DFT results

Q: What does B3LYP-D4/C-PCM give for the second intermediate in the aqueous cleavage of the Si-N bond of Si(NHSiH3)2F-NHSiH3 (a cluster model of silicon nitride) by water (helped by F⁻) (3 further explicit waters, etchant at 1 mol/L, associative path; at this point: adduct)?
A: The Si–N_LG distance (LG: leaving group) is 2.105 angstrom, the length of the new Si-O bond is 1.668 angstrom and the entering group–reaction centre–leaving group bond angle is 87 degrees.

Q: What does B3LYP-D4/C-PCM give for the fourth transition state in the aqueous cleavage of the Si-N bond of Si(NHSiH3)(OH)2-NHSiH3 (a cluster model of silicon nitride) by water (helped by H3PO4) (3 further explicit waters, etchant at 1 mol/L, associative path; at this point: Si-N breaks)?
A: The Si–N_LG distance (LG: leaving group) is 2.601 angstrom and the imaginary-mode frequency ν_i (magnitude) is 71 1/cm.

Task: estimate the B3LYP-D4/C-PCM result for the third transition state in the aqueous cleavage of the Si-N bond of Si(NH2)3-NHSi(NH2)3 (a cluster model of silicon nitride) by water (3 further explicit waters, in pure water, associative path; at this point: Si-N breaks).
Answer: Si–N_LG distance (LG: leaving group) 2.481 angstrom and imaginary-mode frequency ν_i (magnitude) 122 1/cm

Q: What does B3LYP-D4/C-PCM give for the first transition state in the aqueous cleavage of the Si-N bond of SiF2-NH in the ring SiF2NH(SiH2NH)2 (a cluster model of silicon nitride) by OH⁻ (3 further explicit waters, etchant at 1 mol/L, associative path; at this point: Si-O forms)?
A: The Si–N_LG distance (LG: leaving group) is 1.725 angstrom, the imaginary-mode frequency ν_i (magnitude) is 107 1/cm, the forming Si–O bond distance is 2.631 angstrom and the attack angle relative to the bond to the leaving group is 177 degrees.